DFT results

intermetallic Sc2MnNi2Sn (P-3m1, #164) by r²SCAN → magnetic moment per atom 0.75 μ_B/atom
In3SbSe2 (Immm, #71), 0.5 GPa by GGA-PBEsol → V/N 25.2 A^3/atom
CeSnO4 (cerium tin oxide) (P4/mmm, #123), ε_biax = -4.5% in the (001) plane, all other strains zero by HISS → lowest ω_opt(Γ) (< 0 if imaginary) -292.1 cm-1
HgMgSe2 (mercury magnesium selenide) (Pmc21, #26), (001) plane strained biaxially by +2.4% by GGA-PBEsol (remark: without LO-TO splitting) → highest-frequency Γ mode without LO–TO splitting 263 cm-1
In5Ga2P3Sb4 (R3m) by Hartree-Fock → V/N 30.5 A^3/atom
LiAlTe2O8 (C2/m) by r2SCAN+D3(BJ) (remark: without LO-TO splitting) → highest-frequency Γ mode without LO–TO splitting 873 cm-1
intermetallic ZnTiIrGa (F-43m, #216) by HSE → theoretical energy band gap 0.69 eV
MgYIr4 (F-43m) by N12-SX → V/N 17.2 A^3/atom
intermetallic ScAu4In (Cmmm, #65) by PET-OMat-S (machine-learned potential) → lowest ω_opt(Γ) (< 0 if imaginary) 33.17 cm-1
Na2ZnSnTe4 (sodium zinc tin telluride) (I-4, #82) by r²SCAN → V/N 35.9 A^3/atom
ScSe2 (C2/m) by HSE03 → theoretical energy band gap 0.00 eV
Sn7Se4Te3 (R3m, #160) by LDA (remark: doubtful: it includes the strain energy of another functional's geometry) → formation enthalpy -0.30 eV per atom
intermetallic FeCoNi2 (P4/mmm, #123), (001) plane strained biaxially by -2% by GGA-PBEsol → magnetic moment per atom 1.34 μ_B/atom
CsInS2 (I4/mcm) by GGA-PBEsol → electron band mass 0.29 mₑ
InAl3Ga2N6 (Cm), +3% biaxial strain in the (001) plane, other dimensions held by r²SCAN (remark: without LO-TO splitting) → highest-frequency Γ mode without LO–TO splitting 694 cm-1
In5GaP4Sb2 (P3m1, #156) by GGA-PBEsol (remark: without LO-TO splitting) → highest-frequency Γ mode without LO–TO splitting 335 cm-1
intermetallic SrCaAuAg (Amm2, #38) by LDA → formation enthalpy -0.56 eV per atom
Sc4TiO8 (C2/m), -0.75% biaxial strain in the (010) plane by DD-r2SCANH → theoretical smallest direct gap 5.364 eV
ScRhTe (F-43m), +1.5% biaxial strain in the (001) plane by GGA-PBEsol → lowest ω_opt(Γ) (< 0 if imaginary) 169.7 cm-1
intermetallic Ba2AuCu (R3m, #160), -2.4% uniaxial strain parallel to [1-100] by r²SCAN (remark: without LO-TO splitting) → highest-frequency Γ mode without LO–TO splitting 144 cm-1
intermetallic CaYPt2 (P4/mmm, #123), -1.5% uniaxial strain parallel to [001] by GGA-PBEsol → lowest ω_opt(Γ) (< 0 if imaginary) 75.24 cm-1
RbLiNa2SeS (Imm2, #44) by GGA-PBEsol → electron band mass 0.27 mₑ
Cu2HgSnSe3Te (Cm, #8), (010) plane strained biaxially by -1% by GGA-PBEsol (remark: without LO-TO splitting) → highest-frequency Γ mode without LO–TO splitting 220 cm-1
CsLiTeCl6 (P312, #149) by HSE12 → theoretical energy band gap 4.17 eV